Calculated properties

[PBE0-1/3] GaAlSSe2 [Cc], -4.5% biaxial strain in the (001) plane, other dimensions held: lowest optical phonon at the zone centre (negative if imaginary) = 66.06 cm⁻¹
[HSE06 hybrid DFT] CuIn3P2Te2 [P-4m2]: calculated band gap = 0.8 eV
[r2SCAN meta-GGA] Ca6S5Se [C2/m, #12], P = 4 GPa (remark: without LO-TO splitting): highest zone-center phonon frequency = 294 cm⁻¹
[PET-OMat-S (machine-learned potential)] RhCu2 [I4/mmm, #139]: volume = 13 Å³ per atom
[r2SCAN+D3(BJ)] H2Cl3 [Fdd2, #43]: formation energy = 0.1 eV per atom
[TM] Nb2Ta4Mo3 [P-3m1, #164], cell parameters taken from Nb2W4Mo3: density of states within about 0.2 eV of the Fermi level = 0.864 states/eV per atom
[PET-MAD-S 1.6 (machine-learned potential)] Ca2GaGe [Amm2]: formation energy = -0.7 eV per atom
[HSE06 hybrid DFT] Sr4GeSI2 [P2/m] (remark: doubtful): mean electron effective mass = 0.37 electron masses